{"compound": "Si(100)-(2×1) with H-saturated dimers (1 H on each dimer Si)", "system": "recoil ejection of H from the surface, kicked atom H, the highest in the slab, with 1 H-Si bond to the surface, launched at 50° to the outward surface normal, azimuth random among open directions, cell area 1.18 nm², 0 K", "method": "RPBE on r²SCAN geometries", "remark": "the same calculation in r2SCAN missed its lab check on differences between elements' cohesive energies", "vertical dissociation energy for removing a neutral hydrogen atom at fixed geometry [eV]": 3.35}
{"compound": "clean Al(111) + 10.9 O/nm²", "system": "recoil ejection of O from the surface, O sitting 0.02 Å below the top atom, 3-fold coordinated to substrate Al, kicked straight out along the normal, lateral cell area 0.83 nm², 0 K", "method": "PBEsol on r²SCAN geometries", "remark": "the same calculation in r2SCAN missed its lab check on differences between elements' cohesive energies", "vertical dissociation energy for removing a neutral oxygen atom at fixed geometry [eV]": 8.69}
{"compound": "reconstruction of clean monoclinic HfO₂(001) in which 2 Br were then put in place of O at 0.9 per nm²", "system": "recoil ejection of Br from the surface, Br sitting 0.69 Å below the top atom, 3-fold coordinated to substrate Hf, kicked straight out along the normal, lateral cell area 1.06 nm², 0 K", "method": "PBEsol on r²SCAN geometries", "remark": "not checked against measurements", "vertical dissociation energy for removing a neutral bromine atom at fixed geometry [eV]": 5.53}
{"compound": "Ge(100)-(2×1) with Cl-saturated dimers (1 Cl on each dimer Ge)", "system": "recoil ejection of Cl from the surface, kicked atom Cl, the highest in the slab, with 1 Cl-Ge bond to the surface, launched at 25° to the outward surface normal, azimuth random among open directions, cell area 1.28 nm², 0 K", "method": "r²SCAN+rVV10 on r²SCAN geometries", "remark": "the same calculation in r2SCAN missed its lab check on differences between elements' cohesive energies", "vertical dissociation energy for removing a neutral chlorine atom at fixed geometry [eV]": 3.63}
{"compound": "bare RuAl(110) surface", "system": "recoil ejection of Ru from the surface, kick along the outward normal to the Ru atom, which has 4 Ru-Ru and 6 Ru-Al bonds to the surface and is outermost, 1.00 nm² cell at 0 K", "method": "r²SCAN+rVV10 on r²SCAN geometries", "remark": "not checked against measurements", "vertical dissociation energy for removing a neutral ruthenium atom at fixed geometry [eV]": 7.58}
{"compound": "clean Mo(110) + 3.6 Br/nm²", "system": "recoil ejection of Br from the surface, outward normal impulse on an outermost bromine atom bound to the surface via 3 molybdenum neighbors, 0.84 nm² simulation cell at 0 K", "method": "r²SCAN+rVV10 on r²SCAN geometries", "remark": "the same calculation in r2SCAN missed its lab check on differences between elements' cohesive energies", "vertical dissociation energy for removing a neutral bromine atom at fixed geometry [eV]": 4.37}
{"compound": "AlN(0001), with three F for every four top Al atoms", "system": "recoil ejection of Al from the surface, kick along the outward normal to the Al atom, which has 3 Al-N and 2 Al-F bonds to the surface and lies 1.69 Å below the highest atom, 1.00 nm² cell at 0 K", "method": "r²SCAN+rVV10 on r²SCAN geometries", "remark": "not checked against measurements", "vertical dissociation energy for removing a neutral aluminum atom at fixed geometry [eV]": 13.71}
{"compound": "α-cristobalite SiO2(101) with 4.9 Si-CH3 per nm²", "system": "recoil ejection of Si(CH3) from the surface, entire Si(CH₃) fragment knocked perpendicularly away from the surface, initially held by 3 Si–O bonds with its Si atom 2.42 Å lower than the highest atom, lateral cell area 1.63 nm², 0 K", "method": "r²SCAN+rVV10 on r²SCAN geometries", "remark": "not checked against measurements", "energy to remove a neutral Si(CH₃) fragment to infinity without any relaxation [eV]": 16.51}
{"compound": "(101̄0) surface of β-phase Si₃N₄, originally clean, then O-substituted (2 N replaced by 3 O, 3.0 per nm²)", "system": "recoil ejection of SiO from the surface, SiO with its bridging ligands kicked collectively along the outward normal, 1 Si–N + 2 Si–O + 1 O–Si bonds to the surface, Si depth 1.04 Å below the top atom, cell area 1.32 nm², 0 K", "method": "DFT (r2SCAN)", "remark": "not checked against measurements", "energy to remove a neutral SiO fragment to infinity without any relaxation [eV]": 15.42}
{"compound": "rearranged form of amorphous InGaZnO4 with OH, then modified (added HCl: 0.9 per nm²)", "system": "recoil ejection of InCl from the surface, kick along the outward normal to the group InCl as a whole, which has 5 In-O bonds to the surface and whose In lies 1.94 Å below the highest atom, 1.16 nm² cell at 0 K", "method": "RPBE on r²SCAN geometries", "remark": "not checked against measurements; a learned potential made the glass", "energy to remove a neutral InCl fragment to infinity without any relaxation [eV]": 6.07}
{"compound": "pristine Fe(100)", "system": "recoil ejection of Fe from the surface, topmost Fe atom kicked along the outward surface normal, bonded by 9 Fe-Fe bonds, 0.65 nm² supercell, T = 0 K", "method": "RPBE on r²SCAN geometries", "remark": "the same calculation in r2SCAN missed its lab check on differences between elements' cohesive energies", "vertical dissociation energy for removing a neutral iron atom at fixed geometry [eV]": 4.69}
{"compound": "2×1 reconstructed Si₀.₅Ge₀.₅(100) surface, each dimer atom bearing one H, with O added at a density of 0.8 per square nanometre", "system": "recoil ejection of SiO from the surface, outward normal recoil on the SiO moiety as a whole, bridging ligands shared with neighbours included, surface coordination 3 Si-Ge/1 O-Si, Si 2.83 Å down from the highest atom, 1.22 nm² surface cell, 0 K", "method": "RPBE on r²SCAN geometries", "remark": "not checked against measurements", "energy to remove a neutral SiO fragment to infinity without any relaxation [eV]": 5.90}
{"compound": "fluorinated rutile SnO2(110), with 4.7 terminal F and 4.7 bridging F per nm²", "system": "recoil ejection of O from the surface, O sitting 2.02 Å below the top atom, 3-fold coordinated to substrate Sn, kicked straight out along the normal, lateral cell area 1.29 nm², 0 K", "method": "PBEsol on r²SCAN geometries", "remark": "not checked against measurements", "vertical dissociation energy for removing a neutral oxygen atom at fixed geometry [eV]": 7.12}
{"compound": "Cl-doped ML MoS₂, 1.4 nm⁻² of Cl on S sites", "system": "recoil ejection of MoCl from the surface, outward normal recoil on the MoCl moiety as a whole, bridging ligands shared with neighbours included, surface coordination 5 Mo-S/2 Cl-Mo, Mo 1.77 Å down from the highest atom, 1.40 nm² surface cell, 0 K", "method": "RPBE on r²SCAN geometries", "remark": "not checked against measurements", "energy to remove a neutral MoCl fragment to infinity without any relaxation [eV]": 9.71}
{"compound": "hydroxylated wurtzite ZnO(0001), with 5.6 bridging OH per nm²", "system": "recoil ejection of Zn from the surface, kick along the outward normal to the Zn atom, which has 4 Zn-O bonds to the surface and lies 2.37 Å below the highest atom, 1.08 nm² cell at 0 K", "method": "PBEsol on r²SCAN geometries", "remark": "not checked against measurements", "vertical dissociation energy for removing a neutral zinc atom at fixed geometry [eV]": 7.36}
{"compound": "monoclinic ZrO₂ (1̄11) slab, initially bare and then modified by exchanging O for 2 Cl (5.3 per nm²)", "system": "recoil ejection of ZrCl3 from the surface, entire ZrCl₃ fragment knocked perpendicularly away from the surface, initially held by 3 Zr–Cl bonds with its Zr atom 1.59 Å lower than the highest atom, lateral cell area 1.33 nm², 0 K", "method": "DFT (r2SCAN)", "remark": "not checked against measurements", "energy to remove a neutral ZrCl₃ fragment to infinity without any relaxation [eV]": 6.03}